N substituting for S (site 1 of 3) in BaCaGeS4 (P21/m) (1 out of 16) was studied in PET-OMat-S (machine-learned potential), where its energy of substitution equals 3.14 eV.
TiVO4 (P-1) was studied in DFT (r2SCAN), where its lattice parameter a equals 3.728 Å, its cell parameter along the b axis equals 6.359 Å and its c-axis lattice parameter equals 6.458 Å.
A (110) film of Sc2HfGa (about 9 Å thick (on the ordered crystal's own axes), with In for the outermost Ga) was studied in hybrid DFT (HSE06), where its N(E) within ~0.2 eV of EF equals 0.840 states/eV per atom.
The (110) surface plane of AgCuIn2Bi2 (F222) (4.8 Å thick layer) was studied in DFT (LDA) (remark: doubtful), where its WF equals 4.34 eV.
Within SCAN+rVV10, a neutral La vacancy in MgLa2GeO6 (R-3) (30-atom cell) is found to have a net μ_spin per cell of 3 Bohr magnetons and a highest spin magnetic moment among all atomic sites of 0.569 Bohr magnetons.
ThCr2Si2-type SrCo2Si2 was studied in hybrid DFT (HSE06), where its N(E) within ~0.2 eV of EF equals 0.207 states/eV per atom.
Pd3AuBi6Sb2 (R-3) was studied in DFT (PBEsol) (remark: without LO-TO splitting), where its ω_max(Γ) equals 173 cm^-1.
Within DFT (LDA), the (001) surface of IrSbAs (P21/c) (11.7 Å film) (remark: doubtful: it includes the strain energy of another functional's geometry) is found to have a surface energy γ of 1.37 J/m^2.
The (11-20) surface plane of KMnSbI6 (P312) (15.1 Å thick layer) was studied in DFT (PBEsol), where its electron affinity (EA) equals 3.98 eV.
A neutral Mg-on-Zn antisite in MgScAu4Zn2 (R-3m) (32-atom cell, from the pure elements) was studied in optB88-vdW (remark: doubtful: it includes the strain energy of another functional's geometry), where its E_f equals -0.46 eV.
Within DFT (r2SCAN), a neutral vacancy on the Rb sublattice (17-fold site) in Rb2ZnAsH (P21/m) (supercell size: 30 atoms) is found to have a largest displacement of a host atom of 0.227 Å.
A (001) film of Ti2Rh3 (thickness: approx. 8 Å) was studied in hybrid DFT (HSE06), where its WF equals 4.20 eV.